Computed values

1. low-density non-crystalline InGaZnO4 (mass density 5.53 g/cm³), O atom (bonded to 3 In and 1 Zn; 3.19 Å from the defect) at interstitial H (charge -1; as H on metal; nearest metals In at 1.8 Å, In at 2.3 Å, Ga at 3.2 Å, Zn at 3.5 Å and Ga at 3.5 Å): DFT (r2SCAN) (remark: not checked against measurements; a learned potential made the glass; usually not the lowest form at this charge; without the cell's charged background, about 0.2 eV higher per unit of positive charge; with the core hole its sign may differ) O 1s binding energy shift in the initial-state approximation, relative to the O mean in the pristine film -0.44 eV, initial-state contribution to the O 1s binding energy shift, referenced to the same atom with no defect present -0.07 eV